ωB97M-V/SMD//B3LYP-D4 predicts that Ti–O bond cleavage in Ti(OH)<sub>3</sub>-OTi(OH)<sub>3</sub> (a cluster model of TiO<sub>2</sub>) by H<sub>3</sub>PO<sub>4</sub> in aqueous solution (no further explicit waters, etchant at 1 mol/L, a path on which the metal first binds the new group) (remark: this method missed its lab check; includes the metal's uptake of water; the metal may hold too few waters; forms with a further bridge, which can be much lower, were left out) has an electronic energy of the exit-channel complex relative to the separated-reactant asymptote of -64.2 kJ/mol.

ωB97M-V/SMD//B3LYP-D4 gives the wet-etch step in which aqueous OH⁻ breaks the Si-Ge bond of the SiGe cluster model Si(GeH<sub>3</sub>)(OH)<sub>2</sub>-GeH<sub>3</sub> (1 additional explicit water molecule(s), etchant 1 mol/L, associative pathway) (remark: this method missed its lab check; with so few waters the separated reactants lie too high, so the etchant seems too reactive) an electronic energy of the exit-channel complex relative to the separated-reactant asymptote of -169.3 kJ/mol.

ωB97M-V/SMD//B3LYP-D4 predicts that the wet-etch step in which aqueous HF<sub>2</sub>⁻ breaks the Zr-O bond of the ZrO<sub>2</sub> cluster model Zr(OH)<sub>3</sub>-OZr(OH)<sub>3</sub> (with 3 extra explicit water molecules and 1 M etchant, route where the new group first attaches to the metal) (remark: this method missed its lab check; includes the metal's uptake of water; the metal may hold too few waters; forms with a further bridge, which can be much lower, were left out) has an electronic energy of the exit-channel complex relative to the separated-reactant asymptote of -212.3 kJ/mol.